- In3Ga2PAs4 (No. 8), neutral V_{Ga} center (site 1 of 2), calculated in a cell of 30 atoms: DFT (PBE) average outward relaxation of the first-neighbor shell around the defect -0.205 angstrom, displacement d_max of the most displaced host atom 0.575 angstrom
- MgZnCd6S3Se5 (No. 8): DFT (PBE) average distance from Mg to its 4 nearest neighbors 2.580 angstrom, average distance from Zn to its 4 nearest neighbors 2.494 angstrom
- L12 Fe3Pt (Pm-3m), (111) surface, 4.2 Å film: DFT (PBEsol) vacuum work function 4.90 eV
- high-temperature clinoenstatite (MgSiO3): PBE+D3 calculated energy gap 4.68 eV [observed: MgSiO3 (enstatite, Pbca): band gap 8.8 eV (300 K, normal-incidence specular reflectance)]
- LaYO3 (No. 156), Cd_{Y} center, site fraction 1/6: PBE+rVV10L total magnetic moment per cell 0.999 μ_B, maximum atom-resolved spin moment 0.087 μ_B
- WGeSi (I4mm), (100) surface, 6.6 Å film: PET-OMAD-S (machine-learned potential) γ_surf 2.47 J/m^2
- GeSb2Te4 (No. 166), neutral V_{Te} center (next to 3 Ge and 3 Te), pure-element reservoirs, 28-atom supercell: DFT (r2SCAN) (remark: doubtful: it includes the strain energy of another functional's geometry) E_f 0.58 eV
- SnSi5C6 (P3m1), B substituting for Si (site 1 of 5), 1 in 15: DFT (r2SCAN) (remark: doubtful: it includes the strain energy of another functional's geometry) substitution energy E_sub 2.19 eV
- Ni2Cu5 (No. 12): EAM (force field) (remark: without LO-TO splitting) maximum zone-center phonon frequency (no LO-TO splitting) 262 cm-1
- GaTe, neutral Te_{Ga} center in a sheet, Te-rich environment, 36 atoms per supercell: DFT (PBE) E_f 1.68 eV
- NbNiAl2 (No. 119): DFT (PBE) density of states within about 0.2 eV of the Fermi energy 0.854 states/eV per atom, Fermi-surface average of vF 2.924 10⁵ m/s
- Zr4CdAlC2 (No. 187), Zn_{Al} center, biaxial ε∥ = -0.75% on (0001), doping level 1/4: DFT (PBE) substitution energy E_sub 0.68 eV
- Ti2CGa MAX phase: DFT-LDA density of states within about 0.4 eV of the Fermi energy 0.396 states/eV per atom
- HfZrS6 (Pm), sheet, 1 layer: PBE+D3(BJ) (remark: doubtful) E_vac − E_VBM 5.97 eV
- LaRu2As2 (I4/mmm), (100) surface, 4.2 Å film: DFT (PBE) vacuum work function 3.62 eV
- InGaO3 (No. 194), neutral F_{i} center, calculated in a cell of 30 atoms: DFT-LDA total magnetic moment per cell 1 μ_B, maximum atom-resolved spin moment 0.230 μ_B